First-principles data

crystal & symmetry & system & measured & theory & remark & total (electronic + ionic) dielectric constant \\
\hline
BaCd2P2 & P-3m1 & -0.8% biaxial strain in the (0001) plane & - & PBE & doubtful & 23 \\
SnSiO4 & I-4 & - & - & PBE & - & 5 \\
Zr4Co4BiSb3 & P-43m & - & - & PBE & doubtful & 29 \\
magnesium indium telluride MgIn$_2$Te$_4$ & I$\bar{4}$ & - & - & PBEsol & doubtful & 12 \\
scandium indium nitride Sc$_4$In$_3$N$_7$ & C2/m & -1% [010] uniaxial strain & - & PBE & - & 49 \\
aluminum phosphide AlP & P6$_3$mc & pressurized to 10 GPa & AlP (zincblende, F-43m) at ambient pressure: static permittivity 9.8 (298 K) & r2SCAN+D4 & - & 9 \\
ordered Sc$_{0.5}$Al$_{0.5}$N & P3m1 & pressurized to 10 GPa & - & PBEsol & doubtful & 51 \\
tetragonal HfO$_2$ & - & - & HfO2 (phase not stated): static permittivity 25 (298 K) & PBEsol & doubtful & 61 \\
ordered Al$_{0.5}$Ga$_{0.5}$BN$_2$ & Amm2 & +1% [001] uniaxial strain & - & PBEsol & - & 10 \\
cesium tin sulfide Cs$_4$SnS$_4$ & P$\bar{4}$3m & - & - & PBEsol & - & 9 \\
strontium titanium oxide SrTiO$_3$ & P4mm & - & SrTiO3 (cubic, Pm-3m): static permittivity 300 & LDA & - & 749 \\
potassium copper arsenide K$_2$CuAs & Cmcm & pressurized to 1.5 GPa & - & PBE & doubtful & 11 \\
ordered In$_{0.25}$Ga$_{0.75}$P & R3m & (0001) biaxial strain, ε = -3% & - & PBEsol & doubtful & 13 \\
ordered Mg$_{0.5}$Zn$_{0.5}$F$_2$ & Cmmm & applied [010]–[001] shear of +3% & - & PBE & - & 7 \\
willemite-II Si3N4 & I-43d & -1% uniaxial strain along [001] & unstrained Si3N4 (phase not stated): static permittivity 7.5 (300 K) & PBE & - & 9 \\
YSc2InN4 & R3m & - & - & PBE & - & 56 \\